Formula; Symmetry; System; Theory; Remark; Result
rhombohedral Mg2SnGeS6; R3; -; SevenNet-l3i5 (machine-learned potential); -; "Hill shear modulus 24.79 GPa; E_VRH 66.20 GPa; second-order elastic constant C11 113.7 GPa; second-order elastic constant C12 59.64 GPa; second-order elastic constant C13 40.06 GPa; second-order elastic constant C33 101.3 GPa"
monoclinic ZnCdAs2O7; Cc; -; DFT-r2SCAN; -; mean atomic volume 12.8 A^3/atom
hexagonal CaNbB4; P6/mmm; -; PBEsol+DMFT; -; "largest persistent d-electron local moment in the paramagnet 0.061 Bohr magnetons; largest equal-time local magnetic moment of any d shell 1.670 Bohr magnetons; m*/m_band 1.031"
orthorhombic AgInSeTe; I2_12_12_1; -; DFT-HSE06; -; calculated bandgap 0.93 eV
tetragonal LiYO2; -; -; DFT-PBEsol; -; "lowest Γ-point phonon frequency excluding acoustic modes (imaginary reported as negative) 29.96 1/cm; orientationally averaged electronic relative permittivity εr,∞ 3.838; direction-averaged n(0) 1.959; birefringence Δn (ne − no) 0.015"
AuAlS2; P42/m; -; rev-vdW-DF2; -; lowest Γ-point phonon frequency excluding acoustic modes (imaginary reported as negative) 46.22 1/cm
tetragonal InGa2P2As; I-4m2; -; DFT-PBEsol; doubtful; "orientationally averaged electronic relative permittivity εr,∞ 12.34; average lattice thermal conductivity at 300 K 31.68 W m⁻¹ K⁻¹; κph(300 K) perpendicular to the c axis 34.27 W m⁻¹ K⁻¹; mean phonon thermal conductivity κph at 300 K, excluding phonon-isotope scattering 32.21 W m⁻¹ K⁻¹; direction-averaged n(0) 3.513"
rock-salt ScSe; Fm-3m; -2% biaxial strain in the (001) plane; MS1; -; "density of electronic states g(E) within roughly 0.2 eV on either side of the Fermi level 0.562 states/eV per atom; average electron speed at the Fermi level 7.009 10⁵ m/s; strain energy per atom 14.58 meV/atom; avg. in-plane stress (+ = tension) -5.240 GPa"